Calculated properties

* amorphous InGaZnO$_{4}$ generated with a cooling rate of 3 K/ps, O atom (bonded to 2 In, 1 Ga and 1 Zn; 3.26 Å from the defect) at an O vacancy holding one H (charge -1; as H on metal; the missing O was bonded to 1 Ga and 2 Zn; nearest metals Ga at 1.8 Å, Zn at 2.0 Å, Zn at 2.7 Å, Ga at 3.0 Å and Ga at 3.3 Å): LAK on r2SCAN geometries (remark: such values missed their lab check; a learned potential made the glass; metals trap two of the electrons, and in HSE06 such forms are almost never as stable as charge +1; includes a lasting rearrangement of the glass) NQCC C_Q for ¹⁷O 2.28 MHz
* non-crystalline In$_{2}$O$_{3}$, O atom (bonded to 4 In at 2.12 to 2.26 Å), defect-free, quenched sample 1: LAK on r2SCAN geometries (remark: such values missed their lab check; a learned potential made the glass) NQCC C_Q for ¹⁷O 3.74 MHz
* amorphous 1:1:4 indium-gallium-zinc oxide, O atom (bonded to 1 In, 1 Ga and 2 Zn; 3.04 Å from the defect) at an O vacancy holding one H (charge -1; as H on metal; the missing O was bonded to 1 In and 3 Zn; nearest metals Zn at 1.6 Å, Zn at 1.8 Å, In at 2.0 Å, Zn at 2.1 Å and Zn at 3.5 Å): r²SCAN (remark: such values missed their lab check; a learned potential made the glass; it may ionize in a larger cell; metals trap two of the electrons, and in HSE06 such forms are almost never as stable as charge +1; the sign means little, as η is near 1) NQCC C_Q for ¹⁷O -1.77 MHz, quadrupole asymmetry parameter η 0.95
* amorphous 2:1:1 indium-gallium-zinc oxide, O atom (bonded to 2 Ga and 2 Zn; 2.82 Å from the defect) at an O vacancy (charge +2; the missing O was bonded to 1 In and 2 Ga; nearest metals In at 2.0 Å, Ga at 2.6 Å, Ga at 2.7 Å, Zn at 3.1 Å and Zn at 3.3 Å): r²SCAN (remark: such values missed their lab check; a learned potential made the glass; the sign means little, as η is near 1) NQCC C_Q for ¹⁷O 3.15 MHz, quadrupole asymmetry parameter η 0.93